Calculated properties

CaC12 in P6/mmm, sheet, 1 layer | rev-vdW-DF2 | cleavage energy E_cl: 0.49 J m-2
ScGeSe3 in Cmc21, sheet, 2 layers | r2SCAN+rVV10 | cleavage energy E_cl: 0.28 J m-2
Fe₃GeTe₂ in P6₃/mmc, 2D slab, 2 layers | r2SCAN+D3(BJ) | cleavage energy E_cl: 0.46 J m-2
SrBiSe₂F in P4/nmm, 2D slab, 1 layer | HSE06+D3 | cleavage energy E_cl: 0.45 J m-2
SnB₂O₃F₂ in P31m, 2D slab, 1 layer | r2SCAN+rVV10 | cleavage energy E_cl: 1.09 J m-2
RhPCl₂ in P3m1, 2D slab, 2 layers | HSE06+D3 | cleavage energy E_cl: 0.23 J m-2
ZrWMoS₆ in Cm, 2D slab, 1 layer | r2SCAN+D3(BJ) | cleavage energy E_cl: 0.43 J m-2
Te2As2Se in R-3m, sheet, 2 layers | HSE06+D3 | cleavage energy E_cl: 0.27 J m-2
Cu₂VS₄ in P-42m, 2D slab, 1 layer | DFT-LDA | cleavage energy E_cl: 0.30 J m-2
InBiS in C2/m, sheet, 5 layers | PET-OMat-S+D3(BJ) (machine-learned potential) | cleavage energy E_cl: 0.41 J m-2
SbInSeTe2 in R3m, sheet, 1 layer | PET-OMAD-S+D3(BJ) (machine-learned potential) | cleavage energy E_cl: 0.74 J m-2
Cu₂MoSe₄ in P-42m, 2D slab, 1 layer | rev-vdW-DF2 | cleavage energy E_cl: 0.29 J m-2
InGaSeTe in P3m1, 2D slab, 3 layers | r2SCAN+D3(BJ) | cleavage energy E_cl: 0.28 J m-2
Bi₃SbS₂Te₄ in Pm, 2D slab, 2 layers | r2SCAN+D3(BJ) | cleavage energy E_cl: 0.34 J m-2
NbPtS₂Se₂ in Pm, 2D slab, 1 layer | r2SCAN+D3(BJ) | cleavage energy E_cl: 0.46 J m-2
PbSnTe₂ in Amm2, 2D slab, 1 layer | rev-vdW-DF2 | cleavage energy E_cl: 0.43 J m-2